Simulation summary

compound  case  functional  remark  result
H interstitial in amorphous In-Ga-O (In:Ga = 1:5)  180-atom model no. 2  DD-PBE0 + transition-state theory with r²SCAN prefactors  a learned potential made the glass; the activation energy is too high, to judge by measurements  log10 of the defect diffusion coefficient in cm²/s at 100 °C, with the Fermi level at the CBM and trapping at charge -1 -28.6; log10 of the defect diffusion coefficient in cm²/s at 200 °C, with the Fermi level at the CBM and trapping at charge -1 -23.0; log10 of the defect diffusion coefficient in cm²/s at 300 °C, with the Fermi level at the CBM and trapping at charge -1 -19.4; log10 of the defect diffusion coefficient in cm²/s at 400 °C, with the Fermi level at the CBM and trapping at charge -1 -16.8
densified vitreous SiO₂  one N2 molecule, most favorable site in one cell, center to nearest glass atom 2.97 Å before insertion, shortest contact after insertion 2.97 Å for N–O  r²SCAN on r²SCAN+rVV10 geometries  not checked against measurements; the glass is a bond-switching model  ΔE_sol (free gas → dissolved state, negative if exothermic) -0.02 eV
aqueous cleavage of the Hf-O bond of Hf(OH)3-OY(OH)2(H2O) (a cluster model of doped or mixed HfO2) by HF  3 additional explicit H₂O, etchant at 1 mol L⁻¹, path starting with binding of the new group at the metal center  PBE0-D3(BJ)/SMD//B3LYP-D4  this method missed its lab check; includes the metal's uptake of water; the metal may hold too few waters; forms with a further bridge, which can be much lower, were left out  reactant-complex free energy at 25 °C, referenced to the free reactants -88.9 kJ mol⁻¹; free energy of the Hf–F bond-forming transition state TS1 relative to the isolated reactants at 25 °C -63.6 kJ mol⁻¹; relative free energy of the pre-cleavage intermediate carrying a new non-aqua ligand on the metal (25 °C, sum of isolated reactants set to zero) -131.2 kJ mol⁻¹; ΔG of TS2 vs. separated reactants (Hf–O cleavage, 25 °C) -76.8 kJ mol⁻¹; G(product complex) − G(separated reactants) at 25 °C -97.3 kJ mol⁻¹
cerium-doped Hf₀.₂₅Zr₀.₇₅O₂, antipolar orthorhombic phase (Pbca), dopant concentration 6.25% of cation sites  cell and ions relaxed to zero stress, single Zr₂₃Hf₇Ce₂O₆₄ SQS cell  HSE06 on r²SCAN+rVV10 geometries  not checked against measurements  calculated band gap (counting any defect levels) 4.13 eV